First-principles data

When the Σ9(221)[1-10] STGB in CsCl-type RuAl with W substituted for Al (1.25 solute atoms per nm²) is calculated with DFT-PBEsol (remark: not checked against measurements; the solute's site lies off the boundary plane), the ΔE$_{seg}$, most stable site, referenced to the like site in bulk RuAl (negative for binding) is 0.33 eV.